DFT results

## YLaO₃ [Ibca, orthorhombic], holes in the valence band
r2SCAN with spin–orbit coupling results
remark: The holes are so heavy that they may hop rather than move in bands, which the calculation assumes
thermoelectric power at 300 K and a carrier density of 1e+18 cm⁻³: 722 uV/K
thermoelectric power at 300 K and a carrier density of 1e+19 cm⁻³: 524 uV/K
thermoelectric power at 300 K and a carrier density of 1e+20 cm⁻³: 327 uV/K
thermoelectric power at 300 K and a carrier density of 1e+21 cm⁻³: 139 uV/K

## VScO₄ [P2/c, monoclinic]
DFT-r2SCAN results
average frequency weighted by the Sc partial VDOS: 242 cm⁻¹
average frequency weighted by the V partial VDOS: 358 cm⁻¹
average frequency weighted by the O partial VDOS: 451 cm⁻¹